Calculated properties

With r2SCAN, we obtain for Zr3VFe4 [P4/mmm] a reflectivity at 450 nm of 49 %, a reflectivity at 550 nm of 52 %, a reflectivity at 633 nm of 52 % and a reflectivity at 650 nm of 53 %. With r2SCAN, we obtain for ScPtP [P-6m2] a reflectivity at 450 nm of 43 %, a reflectivity at 550 nm of 42 %, a reflectivity at 633 nm of 40 % and a reflectivity at 650 nm of 42 %. Calculations on BaRh4Bi12 [Im-3] with r2SCAN+rVV10 yield a reflectivity at 450 nm of 59 %, a reflectivity at 550 nm of 62 %, a reflectivity at 633 nm of 62 % and a reflectivity at 650 nm of 61 %. Calculations on YCu2Sn2 [P4/nmm] with r2SCAN yield a reflectivity at 450 nm of 55 %, a reflectivity at 550 nm of 58 %, a reflectivity at 633 nm of 55 % and a reflectivity at 650 nm of 55 %.